{"compound": "LaY2Sn", "space_group": "P4/mmm", "method": "r2SCAN", "density of states N(E) averaged over approximately EF ± 0.2 eV [states/eV per atom]": 1.246, "direction-averaged Drude plasma frequency [eV]": 4.071, "ħω_p,ab [eV]": 4.505, "c-axis Drude plasma frequency [eV]": 3.021, "ρ × λ (directional average) [10⁻¹⁶ Ω m²]": 12.51, "ρ0λ within the basal plane [10⁻¹⁶ Ω m²]": 10.43}